DFT results

Calculations on La4O3N [Cmmm] with r2SCAN yield a nearest neighbours (La–N) of 2.56 Å and a nearest neighbours (La–O) of 2.59 Å.

Calculations on NbSbO4 [Cm] with r2SCAN yield a nearest neighbours (Nb–O) of 1.78 Å and a nearest neighbours (Sb–O) of 1.98 Å.

Calculations on C₃₂H₂₄N₂O₂ [P-1, triclinic] with r²SCAN+rVV10 yield a nearest neighbours (C–H) of 1.08 Å, a nearest neighbours (C–N) of 1.32 Å, a nearest neighbours (C–O) of 1.35 Å and a nearest neighbours (C–C) of 1.37 Å.

With r²SCAN+rVV10, we obtain for C₁₅H₁₁AgCl₃N₅O₃ [P-1, triclinic] a nearest neighbours (C–H) of 1.08 Å, a nearest neighbours (O–N) of 1.25 Å, a nearest neighbours (C–N) of 1.32 Å, a nearest neighbours (C–C) of 1.38 Å, a nearest neighbours (C–Cl) of 1.77 Å and a nearest neighbours (Ag–N) of 2.23 Å.

With r²SCAN+rVV10, we obtain for Rb₃SbSe₄ [I-43m, cubic] a nearest neighbours (Sb–Se) of 2.51 Å and a nearest neighbours (Rb–Se) of 3.36 Å.

With r2SCAN, we obtain for Co₉ScTi₂ [R-3m, rhombohedral] a nearest neighbours (Co–Co) of 2.33 Å, a nearest neighbours (Ti–Co) of 2.71 Å and a nearest neighbours (Sc–Co) of 2.75 Å.

With r2SCAN, we obtain for Al₂Cu₂Sr [P4/nmm, tetragonal] a nearest neighbours (Cu–Al) of 2.46 Å and a nearest neighbours (Sr–Cu) of 3.30 Å.

With r2SCAN, we obtain for Ag₃Li₃P₂S₈ [P1, triclinic] a nearest neighbours (P–S) of 2.05 Å, a nearest neighbours (Li–S) of 2.40 Å and a nearest neighbours (Ag–S) of 2.50 Å.

With r2SCAN, we obtain for Ni₆Pt₂Sb [P-1, triclinic] a nearest neighbours (Ni–Ni) of 2.55 Å, a nearest neighbours (Ni–Pt) of 2.55 Å and a nearest neighbours (Ni–Sb) of 2.56 Å.

With r2SCAN, we obtain for Sc4Rh2CuAg [R-3m] a nearest neighbours (Sc–Cu) of 2.76 Å, a nearest neighbours (Sc–Rh) of 2.77 Å and a nearest neighbours (Sc–Ag) of 2.85 Å.

Calculations on C₁₁H₁₈O₃S₂ [P2₁, monoclinic] with r²SCAN+rVV10 yield a nearest neighbours (C–H) of 1.09 Å, a nearest neighbours (C–O) of 1.42 Å and a nearest neighbours (C–S) of 1.81 Å.

Calculations on Cl₂OSe [P2₁/c, monoclinic] with r²SCAN+rVV10 yield a nearest neighbours (Se–O) of 1.62 Å and a nearest neighbours (Se–Cl) of 2.21 Å.

With r2SCAN, we obtain for Y3Ag4Al4 [Immm] a nearest neighbours (Ag–Al) of 2.62 Å, a nearest neighbours (Y–Al) of 3.16 Å and a nearest neighbours (Y–Ag) of 3.17 Å.

Calculations on As₃Cs₂ [Fmmm, orthorhombic] with r²SCAN+rVV10 yield a nearest neighbours (As–As) of 2.38 Å and a nearest neighbours (Cs–As) of 3.71 Å.

With r2SCAN, we obtain for Co₂Ge₂La [I4/mmm, tetragonal] a nearest neighbours (Co–Ge) of 2.36 Å and a nearest neighbours (La–Ge) of 3.24 Å.

With r²SCAN+rVV10, we obtain for Cs2SiTeSe2 [C2/m] a nearest neighbours (Si–Se) of 2.22 Å, a nearest neighbours (Si–Te) of 2.46 Å and a nearest neighbours (Cs–Se) of 3.54 Å.

With r2SCAN, we obtain for Se₈V₅ [C2/m, monoclinic] a nearest neighbours (V–Se) of 2.42 Å.

Calculations on B₂BaO₆Te [R-3, rhombohedral] with r2SCAN yield a nearest neighbours (B–O) of 1.38 Å, a nearest neighbours (Te–O) of 2.18 Å and a nearest neighbours (Ba–O) of 2.72 Å.

With r²SCAN+rVV10, we obtain for BaCrSe2 [P4/nmm] a nearest neighbours (Cr–Se) of 2.51 Å and a nearest neighbours (Ba–Se) of 3.20 Å.

Calculations on La5Si5I3 [C2/m] with r²SCAN+rVV10 yield a nearest neighbours (Si–Si) of 2.36 Å, a nearest neighbours (La–Si) of 3.02 Å and a nearest neighbours (La–I) of 3.31 Å.

Calculations on Cu2AuAsS4 [I-42m] with r2SCAN yield a nearest neighbours (As–S) of 2.25 Å, a nearest neighbours (Cu–S) of 2.29 Å and a nearest neighbours (Au–S) of 2.49 Å.

Calculations on SnZr₂ [P6₃/mmc, hexagonal] with r2SCAN yield a nearest neighbours (Zr–Sn) of 2.92 Å and a nearest neighbours (Zr–Zr) of 2.99 Å.

Calculations on K2TlGa3I6 [C2/m] with r²SCAN+rVV10 yield a nearest neighbours (Ga–I) of 3.27 Å, a nearest neighbours (K–I) of 3.45 Å and a nearest neighbours (Tl–I) of 3.47 Å.

Calculations on O₆PdPr₂Zn [P2₁/c, monoclinic] with r2SCAN yield a nearest neighbours (Pd–O) of 2.01 Å, a nearest neighbours (Zn–O) of 2.05 Å and a nearest neighbours (Pr–O) of 2.39 Å.